DFT results

[r2SCAN] interstitial B at the NiAl(110)/N-terminated wurtzite AlN(000-1) coincidence interface, one solute atom per 0.93 nm², matched at 8:11 surface cells, rotated by 12.4°, AlN strained by 3.7% and -2.7% (remark: not checked against measurements; an idealized interface, with no sites tried inside the AlN; the fracture surfaces are metastable; the conductor would break within itself first; includes a transfer of charge that parted faces wouldn't have): free-surface segregation energy from an interstitial site in bulk NiAl (negative if bound), solute on the AlN fracture surface = -6.94 eV